r2SCAN+D3(BJ) gives the neutral iodine vacancy (VI) in Ca$_{2}$PbI$_{6}$ (calcium lead iodide) (P$\bar{3}$1m) (27 atoms per supercell) an avg. 1NN radial relaxation around the defect (+ outward, − inward) of -0.093 Å and a greatest distance moved by any host atom of 0.538 Å.